With the study of adsorption in BEEF-vdW (on RPBE's structures), we obtain for the (110) surface of VCo (Pm-3m) a BEEF-vdW error estimate for E$_{ads}$(H) of 0.10 eV.
Calculations on the Li$_{3}$Ni$_{4}$CrO$_{8}$ (11-1) surface (#12) with the study of adsorption in BEEF-vdW (on RPBE's structures) yield a BEEF-vdW error estimate for E$_{ads}$(H) of 0.23 eV, a BEEF-vdW error estimate for E$_{ads}$(O) of 0.37 eV and a Bayesian error estimate (BEEF-vdW) for the difference in hydrogen and oxygen adsorption energies of 0.56 eV.
With the study of adsorption in BEEF-vdW (on RPBE's structures), we obtain for the ZrPt$_{8}$ (301) surface (#139) a BEEF-vdW error estimate for E$_{ads}$(H) of 0.07 eV, a BEEF-vdW error estimate for E$_{ads}$(S) of 0.25 eV and a Bayesian error estimate (BEEF-vdW) for the difference in hydrogen and sulfur adsorption energies of 0.23 eV.
Calculations on the γ-nickel (111) surface (slab: large) with the study of adsorption in BEEF-vdW (on RPBE's structures) yield a BEEF-vdW error estimate for E$_{ads}$(H) of 0.08 eV, a σ(E$_{ads}$) of CO from the BEEF-vdW ensemble of 0.18 eV and a BEEF-vdW ensemble uncertainty in the adsorption energy difference between H and CO of 0.13 eV.